DFT results

Crystal  Symmetry  Case  Functional  Remark  Result
Si2CGe  Pmn21  -  r²SCAN+D3(BJ)  -  electronic density of states near the Fermi level (within about 0.4 eV) 0.164 states/eV per atom
Al4AuCoMn2  Pmmm  -  DFT (PBEsol)  -  electronic density of states near the Fermi level (within about 0.4 eV) 0.581 states/eV per atom; spin polarization around the Fermi energy -27.80 %; largest local spin magnetic moment μ_spin 2.282 Bohr magnetons
GeSi5Sn2  R3m  point defect P_Si (next to 4 Si), 1 out of 20  DFT (r2SCAN)  -  electronic density of states near the Fermi level (within about 0.4 eV) 0.117 states/eV per atom
C5NZr6  P-3m1  point defect v_Zr⁰ (site 3 of 3), 36-atom supercell  DFT (PBEsol)  -  electronic density of states near the Fermi level (within about 0.4 eV) 0.323 states/eV per atom
inverse Heusler CoMn2Si  -  -  DFT (PBE)  doubtful  electronic density of states near the Fermi level (within about 0.4 eV) 0.667 states/eV per atom; largest local spin magnetic moment μ_spin 2.576 Bohr magnetons
Remeika phase Co4La3Sn13  -  point defect Al_Sn (12-fold site), 1 out of 26  DFT (PBEsol)  -  electronic density of states near the Fermi level (within about 0.4 eV) 0.416 states/eV per atom
IrRuSi4  P4/mmm  point defect Co_Ru, 1 out of 4  DFT (PBE)  -  electronic density of states near the Fermi level (within about 0.4 eV) 0.473 states/eV per atom
Hf3Ni2Si3  Cmcm  -  PW91  -  electronic density of states near the Fermi level (within about 0.4 eV) 0.482 states/eV per atom
tetragonal Si2W  -  (001) biaxial strain, ε_∥ = +2%  AM05  -  electronic density of states near the Fermi level (within about 0.4 eV) 0.124 states/eV per atom
NbS4Se4W3  P3m1  -  GFN1-xTB (tight binding)  -  electronic density of states near the Fermi level (within about 0.4 eV) 0.305 states/eV per atom
CsCl-type AgY  -  point defect Y_Ag⁰, 32-atom supercell  DFT (r2SCAN)  -  electronic density of states near the Fermi level (within about 0.4 eV) 0.814 states/eV per atom
GeLi18Si7  P3m1  -  DFT (PBE)  -  electronic density of states near the Fermi level (within about 0.4 eV) 0.202 states/eV per atom; ΔH_mix relative to Li9Ge4 (P63/mmc) and Li9Si4 (P63/mmc) 1.835 meV atom⁻¹
N3Nb2Ta  P-6m2  point defect Sb_Nb, 1 out of 8  DFT (r2SCAN)  -  electronic density of states near the Fermi level (within about 0.4 eV) 0.120 states/eV per atom
IrPd  P4/mmm  -  DFT (PBE)  -  electronic density of states near the Fermi level (within about 0.4 eV) 1.281 states/eV per atom; Drude plasma energy ħω_p averaged over directions 7.702 eV; basal-plane Drude plasma energy ħω_p 7.794 eV; ω_p ∥ c 7.513 eV; ⟨ρλ⟩ (orientational average) 4.902 10⁻¹⁶ Ω m²; resistivity–mean free path product in the basal plane 4.983 10⁻¹⁶ Ω m²
ScNbSe2Te2  -  sheet  DFT (PBEsol)  -  electronic density of states near the Fermi level (within about 0.4 eV) 0.400 states/eV per atom
AuGa  C2  -  RPBE  doubtful: the k-mesh, or the interpolation on it, may be too coarse  electronic density of states near the Fermi level (within about 0.4 eV) 0.263 states/eV per atom
Au2MgPbSn2  R3m  point defect Cd_Pb, 1 out of 4  DFT-LDA  -  electronic density of states near the Fermi level (within about 0.4 eV) 0.384 states/eV per atom
MgZn2-type Os2Sc  -  -  DFT (r2SCAN)  -  electronic density of states near the Fermi level (within about 0.4 eV) 0.842 states/eV per atom
9R Li  R-3m  point defect Li_i⁰, 48-atom supercell  LAK  -  electronic density of states near the Fermi level (within about 0.4 eV) 0.383 states/eV per atom
MoS2Se2V  P3m1  point defect P_S (next to 3 Mo), 1 out of 8  PBE+D3(BJ)  -  electronic density of states near the Fermi level (within about 0.4 eV) 0.393 states/eV per atom; spin polarization around the Fermi energy -20.16 %; cell spin magnetic moment 3.183 Bohr magnetons; largest local spin magnetic moment μ_spin 0.733 Bohr magnetons
CHf2N5Zr4  P3m1  point defect C_N⁰ (site 2 of 5), 36-atom supercell  DFT (PBE)  -  electronic density of states near the Fermi level (within about 0.4 eV) 0.273 states/eV per atom
Al2IrRhRu2Ti2  I4mm  point defect Ni_Ir, 1 out of 4  BLYP  -  electronic density of states near the Fermi level (within about 0.4 eV) 0.359 states/eV per atom
full-Heusler MnRh2Ti  -  point defect v_Rh⁰, 32-atom supercell  DFT (r2SCAN)  -  electronic density of states near the Fermi level (within about 0.4 eV) 0.330 states/eV per atom; spin polarization around the Fermi energy 24.31 %; cell spin magnetic moment 37.05 Bohr magnetons; largest local spin magnetic moment μ_spin 3.934 Bohr magnetons
As2GeZn  R3m  point defect Li_i⁰, 28-atom supercell  DFT (PBE)  -  electronic density of states near the Fermi level (within about 0.4 eV) 0.154 states/eV per atom